Simulation summary

crystal	symmetry	theory	result
orthorhombic BiMg2O2(PO4)	Pnma	DFT-r2SCAN	rms vibrational amplitude of bismuth along a single axis at T = 298 K 0.077 angstrom; rms vibrational amplitude of magnesium along a single axis at T = 298 K 0.079 angstrom; rms vibrational amplitude of phosphorus along a single axis at T = 298 K 0.072 angstrom; rms vibrational amplitude of oxygen along a single axis at T = 298 K 0.100 angstrom
cubic K2SrNi(NO2)6	Fm-3	r2SCAN+U	averaged K self-IFC 18 N/m; averaged Sr self-IFC 110 N/m; averaged Ni self-IFC 206 N/m; averaged N self-IFC 688 N/m; averaged O self-IFC 361 N/m